Q: What does r2SCAN give for a zinc dopant on a boron site in zinc-blende boron monoarsenide (charge -1) (remark: such values missed their lab check, which had only other elements)?
A: The initial-state B 1s core-level shift (CLS) in binding energy vs. pristine bulk, mean over 11 atoms 3.4 Å from the defect centre is -0.43 eV.